## GaAs (F-43m) with a substitutional silicon concentration of 1.4×10²¹ cm⁻³ (6.25% of the arsenic sublattice), periodic array of neutral dopants, at the undoped r2SCAN lattice, no spin-orbit coupling
TASK on r²SCAN geometries results
remark: the same calculation in HSE06 missed its lab check
calculated ΔEg on doping (host-like band edges): 0.019 eV

## In2O3 (Ia-3) with Hf on 3.12% of the In sites (9.5×10²⁰ cm⁻³), periodic array of neutral dopants, site beside 6 O, at the undoped r2SCAN lattice, site symmetry 2, no spin-orbit coupling
TASK on r²SCAN geometries results
remark: the same calculation in HSE06 missed its lab check; another form is close in energy, and other methods may prefer it
calculated ΔEg on doping (host-like band edges): 0.049 eV

## heavily doped InP (F-43m) with 3.12% substitution of In by Mg ([Mg] = 6.1×10²⁰ cm⁻³), periodic array of neutral dopants, at the undoped r2SCAN+rVV10 lattice, no spin-orbit coupling
DFT-r2SCAN results
remark: the same calculation in HSE06 missed its lab check
calculated ΔEg on doping (host-like band edges): 0.050 eV

## InAs (F-43m) with a substitutional silicon concentration of 1.1×10²¹ cm⁻³ (6.25% of the arsenic sublattice), periodic array of neutral dopants, at the undoped r2SCAN+rVV10 lattice, no spin-orbit coupling
TASK on r²SCAN geometries results
remark: the same calculation in HSE06 missed its lab check
calculated ΔEg on doping (host-like band edges): 0.036 eV

## 3C-SiC (space group F-43m) doped with 3.0×10²¹ cm⁻³ Sb occupying 6.25% of the C sites, periodic array of neutral dopants, at the undoped r2SCAN lattice, no spin-orbit coupling
LAK on r²SCAN geometries results
remark: the same calculation in HSE06 missed its lab check
calculated ΔEg on doping (host-like band edges): -1.008 eV

## Ge:Te (Fd-3m, [Te] = 3.4×10²⁰ cm⁻³, 0.781% of Ge sites), periodic array of neutral dopants, at the undoped r2SCAN lattice, no spin-orbit coupling, conduction band edge taken at L
DFT-r2SCAN results
remark: the same calculation in HSE06 missed its lab check; the band edge that is followed isn't the host's outermost in this method; its carriers are neither clearly free nor bound
calculated ΔEg on doping (host-like band edges): -0.022 eV

## 4H-SiC (P63mc) with As on 2.08% of the C sites (1.0×10²¹ cm⁻³), periodic array of neutral dopants, site beside 4 Si (hexagonal), at the undoped r2SCAN lattice, site symmetry 3m, no spin-orbit coupling
TASK on r²SCAN geometries results
remark: the same calculation in HSE06 missed its lab check; another form is close in energy, and other methods may prefer it
calculated ΔEg on doping (host-like band edges): -0.140 eV

## arsenic-doped 2H-MoS₂ (P63/mmc) at a doping concentration of 2.3×10²¹ cm⁻³ (6.25% of S sites), bulk layered crystal, periodic array of neutral dopants, at the undoped r2SCAN+rVV10 lattice, no spin-orbit coupling
r²SCAN on r²SCAN+rVV10 geometries results
remark: the same calculation in HSE06 missed its lab check
calculated ΔEg on doping (host-like band edges): -0.181 eV

## heavily boron-doped germanium (Fd-3m, 3.12% of sites substituted, 1.4×10²¹ cm⁻³), periodic array of neutral dopants, at the undoped r2SCAN lattice, no spin-orbit coupling, conduction band edge taken at L
DFT-r2SCAN results
remark: the same calculation in HSE06 missed its lab check; the band edge that is followed isn't the host's outermost in this method
calculated ΔEg on doping (host-like band edges): -0.057 eV

## SiGe (F-43m) with a substitutional carbon concentration of 1.5×10²¹ cm⁻³ (6.25% of the germanium sublattice), ordered alloy, periodic array of neutral dopants, at the undoped r2SCAN lattice, no spin-orbit coupling
DFT-r2SCAN results
remark: the same calculation in HSE06 missed its lab check; other states lie between the host-like edges
calculated ΔEg on doping (host-like band edges): -0.011 eV

## 3C-SiC (F-43m) with Te on 0.926% of the Si sites (4.5×10²⁰ cm⁻³), periodic array of neutral dopants, at the undoped r2SCAN lattice, no spin-orbit coupling
LAK on r²SCAN geometries results
remark: the same calculation in HSE06 missed its lab check
calculated ΔEg on doping (host-like band edges): -0.094 eV

## ZnO (P63mc) with Si on 6.25% of the Zn sites (2.6×10²¹ cm⁻³), periodic array of neutral dopants, at the undoped r2SCAN lattice, no spin-orbit coupling
TASK on r²SCAN geometries results
remark: the same calculation in HSE06 missed its lab check
calculated ΔEg on doping (host-like band edges): -0.433 eV

## β-Ga₂O₃ (C2/m) with substitutional Nb_Ga at a concentration of 3.2×10²¹ cm⁻³ (8.33% of Ga sites), periodic array of neutral dopants, site beside 6 O, at the undoped r2SCAN lattice, site symmetry m, no spin-orbit coupling
LAK on r²SCAN geometries results
remark: the same calculation in HSE06 missed its lab check; dopant states pin the Fermi level, so the carrier count is an estimate
calculated ΔEg on doping (host-like band edges): 0.361 eV

## β-Ga₂O₃ (space group C2/m) doped with 9.5×10²⁰ cm⁻³ Zr substituting for 2.5% of the Ga, periodic array of neutral dopants, site beside 6 O, at the undoped r2SCAN lattice, no spin-orbit coupling
DFT-r2SCAN results
remark: the same calculation in HSE06 missed its lab check
calculated ΔEg on doping (host-like band edges): 0.080 eV

## 2H-stacked MoSe₂ (P63/mmc) in which arsenic substitutes for 2.08% of the selenium atoms (impurity density 6.7×10²⁰ cm⁻³), bulk layered crystal, periodic array of neutral dopants, at the undoped r2SCAN+rVV10 lattice, no spin-orbit coupling
r²SCAN on r²SCAN+rVV10 geometries results
remark: the same calculation in HSE06 missed its lab check
calculated ΔEg on doping (host-like band edges): -0.054 eV

## 2H-WS2 (P63/mmc) with V on 4.17% of the W sites (7.7×10²⁰ cm⁻³), bulk layered crystal, periodic array of neutral dopants, at the undoped r2SCAN+rVV10 lattice, no spin-orbit coupling
HSE06 on r²SCAN+rVV10 geometries results
remark: this method missed its lab check
calculated ΔEg on doping (host-like band edges): -0.092 eV

## Sn-doped GaN (P63mc, 2.08% of Ga sites substituted, 9.2×10²⁰ cm⁻³), periodic array of neutral dopants, at the undoped r2SCAN lattice, no spin-orbit coupling
DFT-r2SCAN results
remark: the same calculation in HSE06 missed its lab check
calculated ΔEg on doping (host-like band edges): -0.096 eV

## heavily lead-doped germanium (Fd-3m, 3.12% of sites substituted, 1.4×10²¹ cm⁻³), periodic array of neutral dopants, at the undoped r2SCAN lattice, no spin-orbit coupling, conduction band edge taken at L
TASK on r²SCAN geometries results
remark: the same calculation in HSE06 missed its lab check; other states lie between the host-like edges; the band edge that is followed isn't the host's outermost in this method
calculated ΔEg on doping (host-like band edges): -0.094 eV

## Ge-doped GaN (P63mc, 1.39% of N sites substituted, 6.1×10²⁰ cm⁻³), periodic array of neutral dopants, at the undoped r2SCAN lattice, no spin-orbit coupling
LAK on r²SCAN geometries results
remark: not checked against measurements
calculated ΔEg on doping (host-like band edges): 0.113 eV

## Ga-site-doped InGaZnO₄ (R3m, Zr/(Zr + Ga) = 6.25 at.%, N_Zr = 7.7×10²⁰ cm⁻³), crystal with Ga and Zn in separate layers, periodic array of neutral dopants, at the undoped r2SCAN lattice, no spin-orbit coupling
LAK on r²SCAN geometries results
remark: the same calculation in HSE06 missed its lab check
calculated ΔEg on doping (host-like band edges): 0.069 eV

## heavily doped SiGe (F-43m) with 1.56% substitution of Si by P ([P] = 3.7×10²⁰ cm⁻³), ordered alloy, periodic array of neutral dopants, at the undoped r2SCAN lattice, no spin-orbit coupling
DFT-r2SCAN results
remark: the same calculation in HSE06 missed its lab check
calculated ΔEg on doping (host-like band edges): -0.012 eV

## 2H-stacked WSe₂ (P63/mmc) in which niobium substitutes for 2% of the tungsten atoms (impurity density 3.2×10²⁰ cm⁻³), bulk layered crystal, periodic array of neutral dopants, at the undoped r2SCAN+rVV10 lattice, no spin-orbit coupling
TASK on r²SCAN+rVV10 geometries results
remark: the same calculation in HSE06 missed its lab check
calculated ΔEg on doping (host-like band edges): -0.030 eV

## P-4m2 Si₃Ge with 7.5×10²⁰ Bi atoms/cm³ occupying 6.25% of the Ge positions, ordered alloy, periodic array of neutral dopants, at the undoped r2SCAN lattice, no spin-orbit coupling
TASK on r²SCAN geometries results
remark: the same calculation in HSE06 missed its lab check
calculated ΔEg on doping (host-like band edges): -0.226 eV

## β-Ga₂O₃ (C2/m) with substitutional Ta_Ga at a concentration of 1.6×10²¹ cm⁻³ (4.17% of Ga sites), periodic array of neutral dopants, site beside 6 O, at the undoped r2SCAN lattice, no spin-orbit coupling
TASK on r²SCAN geometries results
remark: the same calculation in HSE06 missed its lab check; dopant states pin the Fermi level, so the carrier count is an estimate
calculated ΔEg on doping (host-like band edges): 0.127 eV

## Ge (Fd-3m) with Bi on 1.85% of the Ge sites (8.1×10²⁰ cm⁻³), periodic array of neutral dopants, at the undoped r2SCAN lattice, no spin-orbit coupling, conduction band edge taken at L
LAK on r²SCAN geometries results
remark: the same calculation in HSE06 missed its lab check
calculated ΔEg on doping (host-like band edges): -0.064 eV

## P63mc 4H-SiC with 2.08% Bi occupancy of the Si sublattice (1.0×10²¹ cm⁻³), periodic array of neutral dopants, site beside 4 C (quasi-cubic), at the undoped r2SCAN lattice, site symmetry 3m, no spin-orbit coupling
TASK on r²SCAN geometries results
remark: not checked against measurements; another form is close in energy, and other methods may prefer it
calculated ΔEg on doping (host-like band edges): -0.079 eV

## Si3Ge (P-4m2) with In on 12.5% of the Ge sites (1.5×10²¹ cm⁻³), ordered alloy, periodic array of neutral dopants, at the undoped r2SCAN lattice, no spin-orbit coupling
DFT-r2SCAN results
remark: the same calculation in HSE06 missed its lab check
calculated ΔEg on doping (host-like band edges): -0.178 eV

## heavily doped InAs (F-43m) with 3.12% substitution of As by Ge ([Ge] = 5.6×10²⁰ cm⁻³), periodic array of neutral dopants, at the undoped r2SCAN+rVV10 lattice, no spin-orbit coupling
TASK on r²SCAN geometries results
remark: the same calculation in HSE06 missed its lab check
calculated ΔEg on doping (host-like band edges): -0.040 eV

## Al-doped 3C-SiC (F-43m, 7.6×10²⁰ cm⁻³, 1.56% of C sites substituted), periodic array of neutral dopants, at the undoped r2SCAN lattice, no spin-orbit coupling
DFT-r2SCAN results
remark: not checked against measurements
calculated ΔEg on doping (host-like band edges): 0.125 eV

## Ge:P (Fd-3m, [P] = 3.4×10²⁰ cm⁻³, 0.781% of Ge sites), periodic array of neutral dopants, at the undoped r2SCAN lattice, no spin-orbit coupling, conduction band edge taken at L
DFT-r2SCAN results
remark: the same calculation in HSE06 missed its lab check; the band edge that is followed isn't the host's outermost in this method
calculated ΔEg on doping (host-like band edges): -0.026 eV

## β-Ga₂O₃ (C2/m) with substitutional Hf_Ga at a concentration of 3.2×10²¹ cm⁻³ (8.33% of Ga sites), periodic array of neutral dopants, site beside 6 O, at the undoped r2SCAN lattice, no spin-orbit coupling
LAK on r²SCAN geometries results
remark: the same calculation in HSE06 missed its lab check
calculated ΔEg on doping (host-like band edges): 0.245 eV

## GaN (P63mc) with Ge on 1.39% of the Ga sites (6.1×10²⁰ cm⁻³), periodic array of neutral dopants, at the undoped r2SCAN lattice, no spin-orbit coupling
TASK on r²SCAN geometries results
remark: the same calculation in HSE06 missed its lab check
calculated ΔEg on doping (host-like band edges): -0.047 eV